Calculated properties

| Formula | Theory | Remark | Thermochemical threshold energy at 0 K [eV] |
|---|---|---|---|
| gas-phase dissociative ionization e⁻ + HfEtCl2 → HfCl2⁺ + C2H5 + 2 e⁻ | r2SCAN-D4//ωB97X-D3(BJ) | not checked against measurements | 10.28 |
| In⁺ + SH + 2e⁻ product channel in the electron ionization of gas-phase In(SH) | CCSD(T)//ωB97X-D3(BJ) | not checked against measurements | 8.94 |